{"formula": "second intermediate in Mo–O bond cleavage of MoO2(OH)-OMoO2OH (MoO3 cluster model) by HCl in water", "case": "3 further explicit waters, etchant at 1 mol/L, its parts already together, a path on which the metal first binds the new group; at this point: with the bond whole and a new group other than water on the metal", "xc": "ωB97M-V/SMD//B3LYP-D4", "WBI of the Mo–O bond to the leaving group": 0.45, "intrinsic atomic orbital partial charge on the central molybdenum atom [e]": 1.77, "intrinsic atomic orbital (IAO) charge of the departing oxygen [e]": -0.80, "WBI of the newly formed Mo–Cl bond": 0.68}
{"formula": "second transition structure along the aqueous pathway for H3O⁺-assisted Mo–O scission by HF in MoO3 modeled as a MoO2(OH)-OMoO2OH cluster", "case": "3 further explicit waters, etchant at 1 mol/L, its parts already together, a path on which the metal first binds the new group; at this point: H transfer", "xc": "ωB97M-V/SMD//B3LYP-D4", "WBI of the Mo–O bond to the leaving group": 0.21, "intrinsic atomic orbital partial charge on the central molybdenum atom [e]": 1.93, "intrinsic atomic orbital (IAO) charge of the departing oxygen [e]": -0.80}
{"formula": "second intermediate in the aqueous cleavage of the Mo-O bond of MoO2(OH)-OMoO2OH (a cluster model of MoO3) by HO2⁻ (keeping its O-O bond)", "case": "3 further explicit waters, etchant at 1 mol/L, a path on which the metal first binds the new group; at this point: with the bond whole and a new group other than water on the metal", "xc": "ωB97M-V/SMD//B3LYP-D4", "WBI of the Mo–O bond to the leaving group": 0.71, "intrinsic atomic orbital partial charge on the central molybdenum atom [e]": 1.89, "intrinsic atomic orbital (IAO) charge of the departing oxygen [e]": -0.84}